Computed values

Formula & Space group & Theory & Remark & Result \\
\hline
trigonal In$_6$P$_3$BiSb$_2$ & #156 & PET-OMat-S (machine-learned potential) & - & polycrystalline shear modulus in the Voigt-Reuss-Hill approximation 18.69 GPa; Young's modulus (Voigt–Reuss–Hill average) 48.79 GPa; C$_{11}$ 68.54 GPa; C$_{12}$ 27.47 GPa; C$_{13}$ 25.96 GPa; C$_{33}$ 81.16 GPa \\
CdBeSSe & Pmn21 & r2SCAN+D3(BJ) & doubtful: it includes the strain energy of another functional's geometry & E$_f$ -0.88 eV/atom \\
orthorhombic CaCrOTe & #31 & r2SCAN & - & net magnetization 0.09 μB/atom \\
rhombohedral Pb$_3$CdS$_4$ & #166 & PBEsol & - & lowest optical phonon frequency at Γ (imaginary shown as negative) 41.35 cm-1 \\